Simulation summary

Within r2SCAN, tetragonal rhodium tin germanide Rh₅SnGe in No. 123 is found to have a σ_abs/V for a small spherical nanoparticle in water at λ = 400–700 nm of 13 μm²/μm³ and a σ_abs/V for a small spherical nanoparticle in water at λ = 700–1350 nm of 4.1 μm²/μm³. Within r2SCAN, orthorhombic Pt-Ag-Au compound Pt₂Ag₃Au₃ in No. 71 is found to have a σ_abs/V for a small spherical nanoparticle in water at λ = 400–700 nm of 22 μm²/μm³ and a σ_abs/V for a small spherical nanoparticle in water at λ = 700–1350 nm of 4.2 μm²/μm³. Within r2SCAN, V5W4Zn in P4/mmm is found to have a σ_abs/V for a small spherical nanoparticle in water at λ = 400–700 nm of 11 μm²/μm³ and a σ_abs/V for a small spherical nanoparticle in water at λ = 700–1350 nm of 3.9 μm²/μm³. Within r2SCAN, Y4P3Te in P63/mmc is found to have a σ_abs/V for a small spherical nanoparticle in water at λ = 400–700 nm of 9.3 μm²/μm³ and a σ_abs/V for a small spherical nanoparticle in water at λ = 700–1350 nm of 11 μm²/μm³.